Computed values

r2SCAN+rVV10 gives an As atom (in AsH2; bonded to 2 H, and to 2 Ta of the surface) of reacted AsH3 (split into AsH2 (on Ta) and H (on Ta)) on TaN(100) (cubic, clean, distorted) (coverage 0.65 per nm²) (remark: the thin slab distorts; the surface is metastable, as it has a lower form; other products may be lower) a shortest As–H bond of 1.50 Å, a maximum bond distance r_max(As–H) of 1.51 Å, an interatomic distance of the As-Ta bond (adsorbate to substrate) of 2.69 Å and a height z (z = 0 at the top heavy atom of the adsorbate-free surface) of 1.7 Å.